Calculated properties

monoclinic ZrO2 (P21/c), Mg on Zr's site next to a vacancy of O, charge -1, spin 1/2, on the O site with 3 Zr at a mean 2.09 Å, about C1 symmetry, nucleus: Zr with 7 O at 2.06 to 2.27 Å, 3.4 Å from the atom with the most spin by r²SCAN on HSE06 geometries (remark: hardly checked against measurements for such a metal; much of the isotropic part may be the PAW potential's error; the isotropic part is numerically unsure by about 3 MHz; the orbital term is left out, and may be large; the isotropic part lacks core polarization; in a test radical the isotropic part was over 25% off the all-electron value) → ⁹¹Zr isotropic hyperfine coupling constant -8.46 MHz